Task: estimate the r2SCAN shifted to the HSE06 gap result for Ba7Nb4MoO20 in P3m1.
Answer: refractive index at 589 nm (across c) 2.10 and refractive index at 589 nm (along c) 2.05

Q: What does r2SCAN+rVV10 shifted to the HSE06 gap give for C26H22Ag2F14O4S2 in P-1?
A: The refractive index at 589 nm (at 32° from b) is 1.58, the refractive index at 589 nm (at 41° from a) is 1.75 and the refractive index at 589 nm (at 15° from c) is 1.77.

Q: What does r2SCAN+rVV10 shifted to the HSE06 gap give for Ba3SnS5 in I4/mcm?
A: The refractive index at 589 nm (across c) is 2.38 and the refractive index at 589 nm (along c) is 2.42.

Task: estimate the r2SCAN+rVV10 shifted to the HSE06 gap result for Cu2MgGeTe4 in I-42m.
Answer: refractive index at 589 nm (across c) 2.85 and refractive index at 589 nm (along c) 2.90

Task: estimate the r2SCAN shifted to the HSE06 gap result for Ba3MgPa2O9 in P-3m1.
Answer: refractive index at 589 nm (across c) 1.97 and refractive index at 589 nm (along c) 1.99

Task: estimate the r2SCAN+rVV10 shifted to the HSE06 gap result for La3YTe6 in Pnnm.
Answer: refractive index at 589 nm (along a) 3.61, refractive index at 589 nm (along b) 3.73 and refractive index at 589 nm (along c) 3.85

Task: estimate the r2SCAN shifted to the HSE06 gap+SOC result for Pb5I2F8 in R3m.
Answer: refractive index at 589 nm (across c) 2.24 and refractive index at 589 nm (along c) 2.36

Task: estimate the r2SCAN+rVV10 shifted to the HSE06 gap result for C16H15N3O in P-1.
Answer: refractive index at 589 nm (at 31° from a) 1.72, refractive index at 589 nm (at 17° from c) 1.80 and refractive index at 589 nm (at 45° from b) 1.92

Task: estimate the r2SCAN+U shifted to the HSE06 gap result for Ca2UF8 in I4/mmm.
Answer: refractive index at 589 nm (across c) 1.50 and refractive index at 589 nm (along c) 1.52

Q: What does r2SCAN+rVV10 shifted to the HSE06 gap give for CaCdI4 in C2/m?
A: The refractive index at 589 nm (nearly perpendicular to the bc plane) is 2.16, the refractive index at 589 nm (at 6° from c) is 2.19 and the refractive index at 589 nm (along b) is 2.19.

Q: What does r2SCAN+rVV10 shifted to the HSE06 gap give for AgSbSBr2 in Cmcm?
A: The refractive index at 589 nm (along a) is 3.11, the refractive index at 589 nm (along b) is 2.97 and the refractive index at 589 nm (along c) is 3.10.

Task: estimate the r2SCAN+rVV10 shifted to the HSE06 gap result for LiScPo2 in P-3m1.
Answer: refractive index at 589 nm (across c) 4.14 and refractive index at 589 nm (along c) 3.75

Q: What does r2SCAN shifted to the HSE06 gap give for LiBi2RuO6 in P21/c?
A: The refractive index at 589 nm (at 15° from a) is 3.64, the refractive index at 589 nm (along b) is 3.87 and the refractive index at 589 nm (at 20° from c) is 4.23.

Task: estimate the r2SCAN+rVV10 shifted to the HSE06 gap result for Cs6SI2Br2 in C2/m.
Answer: refractive index at 589 nm (along b) 1.69, refractive index at 589 nm (at 52° from a) 1.70 and refractive index at 589 nm (at 33° from c) 1.73

Task: estimate the r2SCAN+rVV10 shifted to the HSE06 gap result for C10H10N2O in P-1.
Answer: refractive index at 589 nm (at 27° from b) 1.55, refractive index at 589 nm (at 29° from a) 1.89 and refractive index at 589 nm (at 31° from c) 2.28

Task: estimate the r2SCAN shifted to the HSE06 gap result for BaPtS3 in P63/mmc.
Answer: refractive index at 589 nm (across c) 3.36 and refractive index at 589 nm (along c) 3.71